First-principles data

CaNb2B6 (P6/mmm) / PBE / volumetric mass density: 5.33 g cm⁻³ / energy relative to competing phases: -20 meV/atom / cohesive energy per atom: 6.55 eV per atom / total DOS at the Fermi energy: 0.31 per eV per atom
Fe₅Co₂Ge (Fmmm, no. 69) / PBE / formation enthalpy: -0.07 eV per atom
LiMnCl₃ (P6₃22, no. 182) / r2SCAN+U / net spin moment: 0.00 Bohr magnetons per atom
Rb₂CuScCl₆ (Fm-3m, no. 225) / r2SCAN+rVV10 / volume: 24.7 Å³/atom